DFT results

r²SCAN run on Al₃Zr₂ (Fdd2), titanium substitutional on zirconium, 1 out of 12 finished: ΔE_sub = 0.58 eV
HSE06 run on Rb2LiMnH6 (P-3m1) finished: computed energy gap = 2.85 eV
Stillinger-Weber (force field) run on Hg₄CdS₂Se₃ (I4̄m2) finished: single-crystal elastic constant C44 = 27.07 GPa, polycrystalline Poisson's ratio ν (Hill average) = 0.319, longitudinal wave speed cL in a polycrystal = 3.409 km/s, aggregate shear-wave velocity VS = 1.757 km/s, elastic Debye temperature θD = 195.6 K
r2SCAN+D3(BJ) run on MoNbSe₃Te (Pmn2₁), freestanding sheet, thickness of 2 layers (remark: doubtful) finished: work function = 5.62 eV
MACE-MPA-0+D3(BJ) (machine-learned potential) run on TiCdTeO₆ (P312) finished: single-crystal elastic constant C44 = 45.44 GPa, polycrystalline Poisson's ratio ν (Hill average) = 0.311, longitudinal wave speed cL in a polycrystal = 5.960 km/s, aggregate shear-wave velocity VS = 3.123 km/s, elastic Debye temperature θD = 449.7 K
r²SCAN run on tetragonal MoGe₂, yttrium substitutional on molybdenum, 1 out of 9 finished: density of electronic states g(E) within roughly 0.4 eV on either side of the Fermi level = 0.276 states/eV per atom
r²SCAN run on IrO₂ (Pa3̄), arsenic substitutional on oxygen, 1 out of 16 finished: cell parameter a = 4.974 angstrom, average nearest-neighbor distance at the 3-coordinate dopant site = 2.138 angstrom, relative change in volume per atom = 5.571 %
r2SCAN+D3(BJ) run on AlPd₇Ge₂ (I4/mmm), neutral vacant palladium site (11-fold site), relative to the pure elements, supercell of 30 atoms finished: ΔEf = 1.55 eV
HSE12s run on Zn₂Ca₃Si₄ (C2/m) finished: density of electronic states g(E) within roughly 0.2 eV on either side of the Fermi level = 0.218 states/eV per atom
LDA run on Al₃Ni₂Ru (P4/mmm) finished: density of electronic states g(E) within roughly 0.2 eV on either side of the Fermi level = 0.373 states/eV per atom
LDA run on Al₂InBAs₄ (R3m) finished: computed E_gap (HOMO-LUMO) = 0.000 eV
r2SCAN+D4 run on In₂ZnS₂Se₂ (P1), phosphorus substitutional on selenium (site 2 of 2), 1 out of 10 (remark: doubtful: it includes the strain energy of another functional's geometry) finished: ΔE_sub = 1.97 eV
r²SCAN run on ScTiCo8Au2 (P-4m2) (remark: doubtful) finished: V/N = 13.0 A^3/atom
r²SCAN run on TaLa₂KO₆ (R3), tungsten substitutional on tantalum, 1 out of 4 finished: ΔE_sub = 3.62 eV
r²SCAN run on Sc₆As₂PSb₂Bi (C2/m) finished: V/N = 22.8 A^3/atom
r2SCAN+D3(BJ) run on Ga₃PdMg₂(101̄0) surface (P6₃/mmc), slab thickness = 13.6 Å (remark: doubtful: it includes the strain energy of another functional's geometry) finished: surface formation energy = 0.97 J m⁻²
r²SCAN run on HgCd₃Se₂Te₂ (Pm), antimony substitutional on selenium (next to 3 Cd and 1 Hg), 1 out of 8 finished: cell parameter a = 7.828 angstrom, lattice parameter b = 4.493 angstrom, lattice parameter c = 7.840 angstrom, average nearest-neighbor distance at the 4-coordinate dopant site = 2.766 angstrom, relative change in volume per atom = 0.982 %
HSE06 run on RhTa₅ (Cmmm) (remark: doubtful: it includes the strain energy of another functional's geometry) finished: formation energy = -0.26 eV atom⁻¹
HISS run on FeLaSi₂ (P2₁/m) finished: density of electronic states g(E) within roughly 0.4 eV on either side of the Fermi level = 0.337 states/eV per atom
PBEsol run on InPt₂Pu₂(100) surface (P4/mbm), slab thickness = 7.6 Å (remark: not the ground state) finished: mean NN distance = 2.821 angstrom, height difference between the highest and lowest nuclei in the film = 6.198 angstrom, min. internuclear distance = 2.788 angstrom
r2SCAN+rVV10 run on HgTl₂Se₂(010) surface (Pbam), slab thickness = 5.7 Å finished: surface formation energy = 0.39 J m⁻²
HSE06 run on Ir₄NbY₂Si₃ (P4̄m2), aluminum substitutional on silicon (5-fold site), 1 out of 12 finished: ΔE_sub = 0.67 eV
HSE06 run on Al₂NiTi(112̄0) surface (P3m1), slab thickness = 7.0 Å finished: work function = 3.65 eV
rev-vdW-DF2 run on InAg₂Sr₂, (101) slab, around 9 Å in thickness, indices relative to the ordered structure's axes, outermost Sr exchanged for Ca finished: density of electronic states g(E) within roughly 0.2 eV on either side of the Fermi level = 0.642 states/eV per atom